Calculated properties

Q: What does SevenNet-0 (machine-learned potential) give for EuFCl [P4/nmm]?
A: The volume is 20.1 Å³ per atom.

Task: estimate the r2SCAN+SOC result for Ta2Ti2WRu3 intermetallic [P4mm] (2 + 2 superlattice).
Answer: volume 15.4 Å³ per atom

Task: estimate the HSE06 result for ScNiGa [Imma].
Answer: volume 15.2 Å³ per atom

Q: What does r2SCAN+D3(BJ) give for Nb2Pd3Pt3 intermetallic [Pmmn] (2 + 2 superlattice)?
A: The volume is 15.2 Å³ per atom.